First-principles data

* GaAl3SbAs3 in P3m1: GGA-PBEsol elastic constant C44 28.19 GPa, ν (Hill average) 0.276, Vickers hardness H_V from an empirical formula 5.133 GPa, longitudinal sound velocity v_l (polycrystalline) 5.092 km s⁻¹, transverse elastic wave velocity in the polycrystal 2.830 km s⁻¹, θ_D from elastic constants 323.9 K
* Al3Os4Si in P4/mmm: PET-OMat-S (machine-learned potential) elastic constant C44 122.9 GPa, ν (Hill average) 0.302, longitudinal sound velocity v_l (polycrystalline) 5.366 km s⁻¹, transverse elastic wave velocity in the polycrystal 2.856 km s⁻¹, θ_D from elastic constants 398.7 K
* Sn3Ge8Pb in P3m1: GGA-PBEsol elastic constant C44 25.11 GPa, ν (Hill average) 0.269, longitudinal sound velocity v_l (polycrystalline) 3.992 km s⁻¹, transverse elastic wave velocity in the polycrystal 2.246 km s⁻¹, θ_D from elastic constants 247.7 K
* CdSnCl6 in R-3: SevenNet-l3i5 (machine-learned potential) elastic constant C44 13.01 GPa, ν (Hill average) 0.278, longitudinal sound velocity v_l (polycrystalline) 3.311 km s⁻¹, transverse elastic wave velocity in the polycrystal 1.837 km s⁻¹, θ_D from elastic constants 205.8 K
* MgTiRuIr in F-43m: GGA-PBEsol elastic constant C44 94.40 GPa, ν (Hill average) 0.303, longitudinal sound velocity v_l (polycrystalline) 5.499 km s⁻¹, transverse elastic wave velocity in the polycrystal 2.922 km s⁻¹, θ_D from elastic constants 400.2 K
* Al2Ga2In3As7 in I-4m2: PET-MAD-S 1.6+D3(BJ) (machine-learned potential) elastic constant C44 44.11 GPa, ν (Hill average) 0.277, Vickers hardness H_V from an empirical formula 5.053 GPa, longitudinal sound velocity v_l (polycrystalline) 4.618 km s⁻¹, transverse elastic wave velocity in the polycrystal 2.565 km s⁻¹, θ_D from elastic constants 291.8 K
* Nb3TiC2N2 in I4/mmm: PET-MAD-S 1.6 (machine-learned potential) elastic constant C44 100.9 GPa, ν (Hill average) 0.274, longitudinal sound velocity v_l (polycrystalline) 7.832 km s⁻¹, transverse elastic wave velocity in the polycrystal 4.369 km s⁻¹, θ_D from elastic constants 655.2 K
* Sc2TiAlC in P4/mmm: MACE-MPA-0 (machine-learned potential) elastic constant C44 87.97 GPa, ν (Hill average) 0.194, longitudinal sound velocity v_l (polycrystalline) 7.892 km s⁻¹, transverse elastic wave velocity in the polycrystal 4.864 km s⁻¹, θ_D from elastic constants 622.5 K
* ordered Mg2Ge0.5Sn0.5 in R-3m: DFT-LDA elastic constant C44 36.63 GPa, ν (Hill average) 0.228, longitudinal sound velocity v_l (polycrystalline) 5.225 km s⁻¹, transverse elastic wave velocity in the polycrystal 3.100 km s⁻¹, θ_D from elastic constants 361.2 K
* Co4Al3GaGe4 in I4mm: PET-OMat-S (machine-learned potential) elastic constant C44 57.01 GPa, ν (Hill average) 0.279, longitudinal sound velocity v_l (polycrystalline) 5.532 km s⁻¹, transverse elastic wave velocity in the polycrystal 3.064 km s⁻¹, θ_D from elastic constants 417.7 K
* In2HgSrGe in I4mm: PET-MAD-S 1.6 (machine-learned potential) elastic constant C44 11.43 GPa, ν (Hill average) 0.376, longitudinal sound velocity v_l (polycrystalline) 2.874 km s⁻¹, transverse elastic wave velocity in the polycrystal 1.282 km s⁻¹, θ_D from elastic constants 144.9 K
* BeKAs in P-6m2: MACE-MPA-0 (machine-learned potential) elastic constant C44 16.49 GPa, ν (Hill average) 0.230, longitudinal sound velocity v_l (polycrystalline) 5.233 km s⁻¹, transverse elastic wave velocity in the polycrystal 3.100 km s⁻¹, θ_D from elastic constants 357.0 K
* PtSn2Se6 in P-3m1: rVV10 elastic constant C44 10.62 GPa, ν (Hill average) 0.305
* TeO3 in R-3c: GGA-PBEsol elastic constant C44 164.0 GPa, ν (Hill average) 0.119, longitudinal sound velocity v_l (polycrystalline) 6.104 km s⁻¹, transverse elastic wave velocity in the polycrystal 4.013 km s⁻¹, θ_D from elastic constants 576.6 K
* PdRu2Hf3 in P4/mmm: SevenNet-l3i5 (machine-learned potential) elastic constant C44 29.49 GPa, ν (Hill average) 0.433, longitudinal sound velocity v_l (polycrystalline) 3.932 km s⁻¹, transverse elastic wave velocity in the polycrystal 1.351 km s⁻¹, θ_D from elastic constants 175.5 K
* Nb4CN in P-3m1: SevenNet-l3i5 (machine-learned potential) elastic constant C44 72.54 GPa, ν (Hill average) 0.334, longitudinal sound velocity v_l (polycrystalline) 6.508 km s⁻¹, transverse elastic wave velocity in the polycrystal 3.246 km s⁻¹, θ_D from elastic constants 448.0 K